DFT results

Compound; Symmetry; Case; Theory; Remark; Largest eigenvalue of the κl tensor at 300 K (HSE06 + BTE) [W/(m K)]; Average isotopically pure lattice thermal conductivity at 300 K (BTE, HSE06) [W/(m K)]; aa component of the lattice thermal conductivity tensor at 300 K (phonon Boltzmann equation, DFT-HSE06) [W/(m K)]; bb component of the lattice thermal conductivity tensor at 300 K (BTE with HSE06 force constants) [W/(m K)]; c-axis lattice thermal conductivity at 300 K from the Boltzmann transport equation with HSE06 [W/(m K)]
Ca2MnTiO6; P21/c; temperature: 300; HSE06; without scattering by spins; 6.13; 5.80; 6.00; 5.92; 5.42